crystal; space group; method; bulk modulus B_0 [GPa]
Hg2O2PbS2Sr; P3m1; rVV10; 60
intermetallic VNi; P4/mmm; SOGGA11; 169